When Fe2Ni3Pd3 (Pmmm) is calculated with r2SCAN, the bulk modulus is 194 GPa.